DFT results

| Formula | Space group | Case | Functional | Remark | Result |
|---|---|---|---|---|---|
| gas-phase reaction Ru(C2H5)Cp(CO)2 + Si(NH2)4 → Ru(NH2)Cp(CO)2 + Si(NH2)3(CH2CH3) | - | second reactant: a molecular model of an amino group; surface modeled: silicon nitride | transition-state theory with Eckart tunneling on r²SCAN-D4//ωB97X-D3(BJ) | not checked against measurements; another of the model's groups binds in the highest saddle, which may lie too low; part of the path wasn't followed, so the barrier may be higher | common logarithm of the high-pressure limiting rate coefficient in cm³ molecule⁻¹ s⁻¹ at 100 °C -46.4; common logarithm of the high-pressure limiting rate coefficient in cm³ molecule⁻¹ s⁻¹ at 200 °C -40.2; common logarithm of the high-pressure limiting rate coefficient in cm³ molecule⁻¹ s⁻¹ at 300 °C -36.2; common logarithm of the high-pressure limiting rate coefficient in cm³ molecule⁻¹ s⁻¹ at 400 °C -33.3 |
| the gas-phase ligand exchange ZrCl4 + SiH2Cl2 → ZrHCl3 + SiHCl3 | - | - | transition-state theory with Eckart tunneling on ωB97M-V//ωB97X-D3(BJ) | not checked against measurements; a lower saddle may exist | high-pressure-limit log₁₀(reaction efficiency per collision) at 100 °C -19.3; high-pressure-limit log₁₀(reaction efficiency per collision) at 200 °C -16.3; high-pressure-limit log₁₀(reaction efficiency per collision) at 300 °C -14.4; high-pressure-limit log₁₀(reaction efficiency per collision) at 400 °C -13.0 |
| diamond cubic Si | Fd-3m | Ga on Si's site next to Ga on Si's site, in its lowest form at each charge | hybrid DFT (HSE06) | - | (0/-) defect level above the top of the valence band 0.55 eV; dε(0/-1)/dP, referenced to the VBM -15 meV/GPa; pressure coefficient of the energy separation from the (0/-1) level up to the CBM -2 meV/GPa |
| reaction Ti(N(CH3)2)2(NH2)* → Ti(HN(CH3)2)(N(CH3)2)(NH)* on N/Ti-terminated TiN(100) | - | - | harmonic transition-state theory on optB88-vdW//rev-vdW-DF2 | the same calculation in rev-vdW-DF2 missed its lab check on barriers | log10(k1/s⁻¹), forward step, T = 200 °C -1.7; log10(k1/s⁻¹), forward step, T = 300 °C 0.9; log10(k1/s⁻¹), forward step, T = 400 °C 2.7; log10 of the reverse rate constant in s⁻¹ at 300 °C 7.4 |
| Al(CH3O)Cl* on Al-terminated Al3Ta(110) | - | - | r²SCAN+rVV10//rev-vdW-DF2 | the same calculation in rev-vdW-DF2 missed its lab check | formation energy w.r.t. Al(s) + CH4(g) + H2O(g) + HCl(g) + H2(g) -2.33 eV |
| homogeneous gas-phase ligand-transfer reaction [Ni(allyl)(Cp)] + Si2H6 → [NiH(Cp)] + CH2CHCH2SiH2SiH3 | - | - | r²SCAN-D4//ωB97X-D3(BJ) | not checked against measurements; the saddle lies below the separated products; part of the path wasn't followed, so the barrier may be higher | ΔH‡ (298 K, singlet path, vs. separated reactants) 97.7 kJ mol⁻¹ |
| the reaction Mo((CH3)3CN)2(N(CH3)2)2* → Mo((CH3)3CN)(N(CH3)2)2* + (CH3)3CN* on Mo/N-terminated β-Mo2N(001) | - | - | r²SCAN+rVV10//rev-vdW-DF2 | the same calculation in rev-vdW-DF2 missed its lab check; the program warned about an electronic state | activation energy (Ea) relative to the adsorbed reactant state 1.36 eV; TS energy vs. gas-phase reactant -4.88 eV |
| Ru(10-15) bearing an EtCp adlayer | - | in-plane cell area 1.35 nm² | r²SCAN+rVV10//rev-vdW-DF2 | not checked against measurements; a forced packing, past saturation | E_form per adsorbate (mean, 3.7 nm⁻², reference states CH4(g), H2(g)) 6.05 eV; E_form per adsorbate (mean, 4.4 nm⁻², reference states CH4(g), H2(g)) 6.63 eV |
| elementary step W(CO)4* + * → W(CO)3* + CO* on W(110) | - | - | rev-vdW-DF2 | this method puts whole depositions too far uphill | ΔE of reaction with adsorbates at infinite separation 0.02 eV |
| WSi2 | I4/mmm | γ-line for a rigid shift of 1/2[1-11] on the (110) plane, interplanar spacing at the slip plane 2.29 Å, 2% biaxial compressive strain in the slip plane | DFT (r2SCAN) | not checked against measurements | unstable stacking fault energy γ_usf with in-plane relaxation also allowed 2329 mJ/m²; fractional slip displacement at the energy maximum, with lateral as well as normal relaxation 0.28 |
| gaseous LaCl3(SMe2) | - | name: trichloro(dimethyl sulfide)lanthanum | ωB97X-D3(BJ) | - | ZPVE 2.197 eV |
| gas-phase ion-pair process e⁻ + Y(SH)2 → Y(SH)⁺ + SH⁻ + e⁻ | - | - | ωB97M-V//ωB97X-D3(BJ) | not checked against measurements | thermochemical onset at 0 K 7.65 eV |
| MIM structure with a monoclinic HfO2(010) dielectric and TiN(001) electrodes | - | O vacancy (2.0 Å into the monoclinic HfO2(010) from the electrode's outer plane; nearest its centre are Hf at 1.7 Å, Hf at 1.8 Å and O at 2.0 Å) in a stack | PBEsol on r²SCAN geometries | atoms' shifts narrowly missed their lab check; one small model of the interface; the stack has a lower, rebuilt form | initial-state O 1s binding energy shift due to the defect, for a single atom 3.0 Å from the defect centre 0.14 eV; initial-state O 1s binding energy shift due to the defect, for a single atom 3.2 Å from the defect centre -0.06 eV; initial-state O 1s binding energy shift due to the defect, for a single atom 3.3 Å from the defect centre -0.02 eV; initial-state Ti 2p binding energy shift due to the defect, for a single atom 3.5 Å from the defect centre -0.06 eV; initial-state Ti 2p binding energy shift due to the defect, for a single atom 3.6 Å from the defect centre -0.02 eV |
| the aqueous cleavage of the Si-N bond of Si(NH2)3-NHSiH3 (a cluster model of silicon nitride) by HF | - | 3 further explicit waters, etchant at 1 mol/L, associative path | B3LYP-D4/C-PCM | this method missed its lab check; probably overstates the barrier, as another protonated group would leave first; ωB97M-V's Si-N barriers are far below those from measured etch rates | ΔG at 25 °C from the lower to the upper of the two points defining the ωB97M-V barrier 58.3 kJ mol⁻¹ |
| the gas-phase dissociative ionization e⁻ + BHMe2 → BHMe⁺ + CH3 + 2 e⁻ | - | - | ωB97M-V//ωB97X-D3(BJ) | not checked against measurements | thermochemical onset at 0 K 11.37 eV |
| gas-phase dissociative ionization e⁻ + AlMe2(CH2Ph) → AlMe2⁺ + CH2Ph + 2 e⁻ | - | - | r²SCAN-D4//ωB97X-D3(BJ) | not checked against measurements | thermochemical onset at 0 K 9.02 eV |
| gas-phase reaction ZrCp2Cl2 + HF → ZrCpFCl2 + CpH | - | - | transition-state theory on ωB97M-V//PBE0-D3(BJ) | not checked against measurements; the barrier from the reactants' complex may be much higher | log10 k_eff (s⁻¹) per molecule at 100 Pa co-reactant pressure and 200 °C -7.6; log10 k_eff (s⁻¹) per molecule at 100 Pa co-reactant pressure and 300 °C -5.9; log10 k_eff (s⁻¹) per molecule at 100 Pa co-reactant pressure and 400 °C -4.6 |
| the gas-phase dissociative electron attachment e⁻ + HfCl4(NHMe2) → HfCl3(NHMe2) + Cl⁻ | - | - | ωB97M-V//ωB97X-D3(BJ) | not checked against measurements | thermochemical onset at 0 K 1.55 eV |
| rubidium–barium neutral-atom pair in isolation | - | most stable electronic state found, E = 0 for the dissociated atoms | scalar-relativistic ωB97M-V | not checked against measurements | E_int at R = 0.8 Å 615.6 eV; E_int at R = 0.9 Å 398.4 eV; E_int at R = 1 Å 270.9 eV; E_int at R = 1.1 Å 189.7 eV; E_int at R = 1.2 Å 135.0 eV; E_int at R = 1.3 Å 96.80 eV |
| 4H-SiC | - | P_{Si}–V_{Si} complex, 4H polytype, charge -2, spin 1/2, on the hexagonal site of Si and the quasi-cubic site of Si, about C1 symmetry, nucleus: Si with 4 C at 1.83 to 1.90 Å, 1.83 Å from the atom with the most spin | PBEsol on HSE06 geometries | - | net spin within the atom's Voronoi cell 0.010 electrons |
| CNH2(ads) → CNH(ads) + H(ads) on NiSi(010) (Ni/Si termination, b < a < c) | - | - | RPBE//rev-vdW-DF2 | not checked against measurements | ΔE of reaction with adsorbates at infinite separation 0.16 eV |
| amorphous oxide with a metal composition of In:Ga:Zn = 1:2:1 | - | O atom (bonded to 2 Ga and 1 Zn; 3.95 Å from the defect) at interstitial H (charge -1; as a hydroxyl; nearest metals Ga at 2.4 Å, Zn at 2.5 Å, Zn at 2.5 Å, In at 2.6 Å and Ga at 2.8 Å) | HSE06 on r²SCAN geometries | such values missed their lab check; a learned potential made the glass; metals trap two of the electrons, and in HSE06 such forms are almost never as stable as charge +1 | C_Q(¹⁷O) 5.64 MHz |
| the gas-phase ion-pair formation e⁻ + ZnCl(OSiH3) → Zn(OSiH3)⁺ + Cl⁻ + e⁻ | - | - | r²SCAN-D4//ωB97X-D3(BJ) | not checked against measurements | thermochemical onset at 0 K 9.73 eV |
| amorphous In-Ga-Zn oxide (In:Ga:Zn = 2:2:1) | - | O atom (bonded to 1 In and 2 Ga; 3.45 Å from the defect) at interstitial H (charge +1; as a hydroxyl; nearest metals Ga at 2.3 Å, Ga at 2.3 Å, Zn at 2.4 Å, Zn at 2.5 Å and In at 2.6 Å) | DFT (r2SCAN) | such values missed their lab check; a learned potential made the glass; includes a lasting rearrangement of the glass | C_Q(¹⁷O) 5.75 MHz; quadrupolar asymmetry parameter ηQ 0.09 |